formula  symmetry  system  expt.  functional  IP [eV]
Sn2SSe3  P21/m  sheet, 2 layers  -  r²SCAN+D3(BJ)  6.30
CdCl<sub>2</sub>  R-3m  freestanding sheet, 2 ML  -  r²SCAN+D3(BJ)  8.38
ordered In<sub>0.6</sub>Ga<sub>0.4</sub>Sb (100)  C2  15.1 Å thick  -  PBE  4.72
GaS  R-3m  sheet, 2 layers  GaS (P63/mmc): ionisation energy 6.5 eV  PBE+D3(BJ)  5.90